{"formula": "AlMgSi(1 0 0) slab", "sg": "Pnma", "case": "top layer Mg, then Al", "xc": "r2SCAN", "surface formation energy [J m-2]": 0.9}
{"formula": "AlCa₃P₃", "sg": "Pnma", "case": "P self-interstitial", "xc": "r2SCAN with HSE06 band edges", "remark": "further charges may be stable", "zero-phonon line for hole capture in charge state 0 [eV]": 0.82, "reorganisation energy λ for hole capture by a centre of charge 0 [eV]": 0.44, "average phonon energy for hole capture in charge state 0 [meV]": 26, "lower limit of the Huang-Rhys parameter for hole capture at q = 0": 16.6, "classical hole capture barrier (q = 0) [eV]": 0.08, "emission peak energy for radiative hole capture in charge state 0 [eV]": 0.38}
{"formula": "Hg₂P₃Cl(1 0 0) slab", "sg": "C2/c", "case": "top layer Hg, then P", "xc": "r2SCAN", "surface formation energy [J m-2]": 0.5}
{"formula": "RhMgCa₄(0 0 1) slab", "sg": "C2/c", "case": "top layer Rh (out of MgRh), then Ca", "xc": "r2SCAN", "electron work function [eV]": 2.9}
{"formula": "Hf₂MgO₅", "sg": "Cmcm", "case": "Hf-site vacancy", "xc": "r2SCAN with HSE06 band edges", "number of unpaired electrons in the +2 charge state": 2, "number of unpaired electrons in the +1 charge state": 1, "number of unpaired electrons in the 0 charge state": 0.00, "number of unpaired electrons in the -1 charge state": 1, "number of unpaired electrons in the -2 charge state": 0.00, "number of unpaired electrons in the -3 charge state": 1}
{"formula": "Gd₂GeO₅(0 0 1) slab", "sg": "P2₁/c", "case": "top layer O (out of GdO), then Gd, Ge, a half layer of O, O, O, Gd (out of GdO), GdO, O, O, Gd, Ge, 4 O, Ge, Gd, O, O, GdO and GdO", "xc": "r2SCAN", "calculated surface band gap [eV]": 3.69}
{"formula": "SmSI(0001) slab", "sg": "R3̄m", "case": "top layer I, then Sm, from the bulk band edges", "xc": "r2SCAN+rVV10", "remark": "4f levels left out", "ionization potential [eV]": 6.4}
{"formula": "WCs₂S₄(1 0 0) slab", "sg": "Pnma", "case": "top layer CsS₂, then S, a half layer of W and CsS, from the bulk band edges", "xc": "r2SCAN+rVV10", "ionization potential [eV]": 5.9}
{"formula": "Ta₂Ca₄O₉", "sg": "P2₁/c", "case": "Ca self-interstitial", "xc": "r2SCAN with HSE06 band edges", "remark": "further charges may be stable", "FWHM at 300 K of the luminescence from hole capture by a centre of charge +1 [eV]": 0.68}
{"formula": "AlAgSeS", "sg": "Cc", "case": "substitutional Ni on the Al site", "xc": "r2SCAN with HSE06 band edges", "remark": "further charges may be stable", "PL band width W(300 K) for electron capture by the 0 state [eV]": 0.27}
{"formula": "Hf3Al3C5", "sg": "P63/mmc", "case": "dilute Mo solute", "xc": "r2SCAN", "remark": "it replaces Hf; with a chemical potential of -2.23 eV for the replaced atom", "ΔH_sol (elemental solute reference) [eV]": 0.24}
{"formula": "ordered Mg₀.₅Hg₀.₂₅Zn₀.₂₅S", "sg": "I4̄2m", "case": "Hg-site vacancy", "xc": "r2SCAN with HSE06 band edges", "(3+/2+) triple donor level above the valence band [eV]": 0.10, "(3+/2+) triple donor level below the conduction band [eV]": 2.69, "(−/2−) double acceptor level above the valence band [eV]": 1.62, "(−/2−) double acceptor level below the conduction band [eV]": 1.17}
{"formula": "CdYbNa₂Sb₂(0 0 1) slab", "sg": "Pmc2₁", "case": "top layer Na, then Yb", "xc": "r2SCAN+rVV10", "electron work function [eV]": 3.0}
{"formula": "ordered In₀.₅Al₀.₅Sb(1 0 1) slab", "sg": "I4̄2d", "case": "top layer a half layer of Sb, then In, from the bulk band edges", "xc": "r2SCAN+rVV10", "CBM depth below vacuum [eV]": 3.6}
{"formula": "IrIn₈O₈", "sg": "Fm3̄m", "xc": "r2SCAN", "calculated band gap in the presence of spin-orbit coupling [eV]": 0.00}
{"formula": "Bi₁₂GeO₂₀", "sg": "I23", "case": "O-site vacancy, Wyck. 8c, x/a = 0.1, y/b = 0.1, z/c = 0.1", "xc": "HSE06", "remark": "further charges may be stable", "(2+/0) transition level above the valence band [eV]": 2.49, "(2+/0) transition level below the conduction band [eV]": 1.14}